With DFT (PBEsol), we obtain for LiFeS2 (C2/m) (remark: not the ground state) a formation energy of -0.76 eV/atom.
Calculations on a 2D sheet of WTiS3Se with PET-OMat-S (machine-learned potential) yield a formation energy of -0.90 eV/atom.
Calculations on hexagonal PbCdS2 (P-6m2) with rev-vdW-DF2 yield a formation energy of -0.38 eV/atom.
With r²SCAN+rVV10, we obtain for rhombohedral Li2SbVO6 (R-3) a formation energy of -2.18 eV/atom.